SrRu2O8 (C2/c), 99Ru Mössbauer spectrum by DFT-r2SCAN -> ruthenium isomer shift referenced to metallic ruthenium 0.75 mm/s, signed quadrupole coupling constant (QCC) of Ru 0.25 mm/s, ruthenium electric field gradient (Vzz) 3.22 ×10²¹ V/m², EFG asymmetry parameter η at the Ru site 0.69
NiRuRhPt (I-4m2), 99Ru Mössbauer spectrum by DFT-r2SCAN -> ruthenium isomer shift referenced to metallic ruthenium -0.19 mm/s, signed quadrupole coupling constant (QCC) of Ru -0.03 mm/s, ruthenium electric field gradient (Vzz) -0.41 ×10²¹ V/m², EFG asymmetry parameter η at the Ru site 0.08